{"compound": "Li2Se2", "space_group": "P6_3/mmc", "method": "G0W0 from HSE06 with spin-orbit coupling", "E_inv (G0W0, negative for inverted bands) [eV]": 1.78, "class margin from G₀W₀ quasiparticle energies [eV]": 1.78}